Compound & Space group & Case & Method & Remark & Formation energy E$_{f}$ [eV] \\
\hline
MgPbSn4Se6 & P2/m & neutral Se vacancy (site 4 of 4), 24-atom cell, from the pure elements & optB88-vdW & - & 2.4 \\
Sc$_{2}$Ir$_{3}$Sn$_{2}$ & No. 160 & neutral tin-on-iridium antisite defect (site 2 of 3), 28-atom cell, from the pure elements & LDA & doubtful: it includes the strain energy of another functional's geometry & 2.1 \\
La$_{2}$PtAuZn$_{4}$ & No. 38 & neutral missing gold atom, 32-atom cell, from the pure elements & PBEsol & - & 1.7 \\
Hf$_{3}$Ta$_{2}$NbC$_{6}$ & No. 164 & neutral tantalum-on-hafnium antisite defect (site 2 of 2), 36-atom cell, from the pure elements & OFR2 & doubtful: it includes the strain energy of another functional's geometry & 1.0 \\
LaIrRhSb$_{2}$ & No. 129 & neutral missing antimony atom (5-fold site), 30-atom cell, from the pure elements & PET-OMat-S (machine-learned potential) & - & 3.6 \\
PdAu$_{7}$Ag$_{4}$ & No. 2 & neutral silver-on-gold antisite defect (site 4 of 4), 24-atom cell, from the pure elements & HSE06 & doubtful: it includes the strain energy of another functional's geometry & 0.0 \\
SrCuGaSi2 & I-4m2 & neutral C interstitial, 25-atom cell, from the pure elements & r2SCAN-L & doubtful: it includes the strain energy of another functional's geometry & 2.0 \\
Pt$_{5}$AuZn$_{2}$ & No. 55 & neutral missing gold atom, 32-atom cell, from the pure elements & PBEsol & - & 1.4 \\
SrLa$_{2}$AlO & No. 123 & neutral native lanthanum interstitial, 30-atom cell, from the pure elements & PBEsol & - & 2.6 \\
Fe$_{5}$Co$_{2}$Ni & No. 6 & neutral nickel-on-iron antisite defect (next to 1 Co, 5 Fe and 2 Ni), 32-atom cell, from the pure elements & PBEsol & - & 0.0 \\
Ba$_{2}$Ag$_{4}$Ga$_{3}$Al & No. 21 & neutral aluminum-on-silver antisite defect (site 1 of 3), 30-atom cell, from the pure elements & r2SCAN+SOC & doubtful: it includes the strain energy of another functional's geometry & -0.5 \\
Mg5Rh4Ga2 & P-1 & neutral Ga vacancy, 33-atom cell, from the pure elements & r2SCAN & - & 2.8 \\
In$_{3}$Ga$_{2}$Al$_{2}$Sb$_{7}$ & No. 8 & neutral gallium-on-antimony antisite defect (site 4 of 7), 42-atom cell, from the pure elements & HSE06 & doubtful: it includes the strain energy of another functional's geometry & 2.4 \\
Bi$_{5}$Sb$_{7}$ & No. 8 & neutral antimony-on-bismuth antisite defect (site 1 of 3), 36-atom cell, Bi-rich & HSE06 & doubtful: it includes the strain energy of another functional's geometry & 0.0 \\
TaNb2WSe8 & Pmm2 & neutral W-on-Ta antisite, 48-atom cell, from the pure elements & r2SCAN+D3(BJ) & - & 0.8 \\
inverse spinel Co$_{2}$TiO$_{4}$ & No. 74 & neutral missing oxygen atom (next to 3 Co and 1 Ti), 28-atom cell, from the pure elements & PBEsol & not the ground state & 3.5 \\